First-principles data

When brownmillerite barium indate (-1.5% strain applied along the [100] axis) is calculated with GGA-PBEsol (remark: doubtful), the hole effective mass (harmonic mean over directions) is 0.721 m₀.

When Ni2MnNa3O6 [C2/m, #12] is calculated with PBE+U, the cell parameter a is 5.256 Å, the unit cell dimension b is 8.930 Å, the c-axis lattice parameter is 5.633 Å and the cell angle beta (conventional cell) is 108.7 degrees.